We ran DD-RSH-CAM on Sr incorporated on the Ge sublattice (Sr_Ge) in α-quartz germanium(IV) oxide (remark: this charge state isn't settled) and found that its shortest Sr–O bond length, q = +4 is 2.49 Å, its off-centre displacement of the Sr atom at charge +4 is 1.82 Å, its shortest Sr–O bond length, q = +3 is 2.30 Å, its off-centre displacement of the Sr atom at charge +3 is 1.16 Å, its shortest Sr–O bond length, q = 0 is 2.42 Å and its off-centre displacement of the Sr atom at charge 0 is 1.44 Å.

We ran HSE06 on Sr incorporated on the Nb sublattice (Sr_Nb) in ferroelectric lithium metaniobate and found that its shortest Sr–O bond length, q = +3 is 2.40 Å, its off-centre displacement of the Sr atom at charge +3 is 0.20 Å, its shortest Sr–O bond length, q = +1 is 2.31 Å, its off-centre displacement of the Sr atom at charge +1 is 0.26 Å, its shortest Sr–O bond length, q = -1 is 2.28 Å and its off-centre displacement of the Sr atom at charge -1 is 0.25 Å.